Simulation summary

When a free-standing (-111) slab of monoclinic (P21/c) ZrO$_{2}$ with 6 cation layers (bare film, 1 Zr replaced by Y with 1 H at interstitial sites per 44 Å², dopants in the first cation layer) is calculated with r2SCAN+rVV10 (remark: not checked against measurements), the site-averaged yttrium effective coordination number is 5.8, the average Y bond length is 2.277 Å, the average Bader effective charge of Y is 2.24 e, the nearest Y–H separation is 3.43 Å and the average change in bond vectors far from the dopants is 0.00 Å.